Simulation summary

Within r²SCAN+rVV10, monoclinic Al3O4 (C2/c, #15) is found to have a density of 3.68 g/cm³, an energy above competing phases of 66 meV/atom, a cohesive energy of 6.38 eV/atom and a states at Fermi level of 0.03 per eV per atom.

MnCo4Al3 (Pmmm) was studied in DFT-r2SCAN, where its calculated band gap equals 0.00 eV.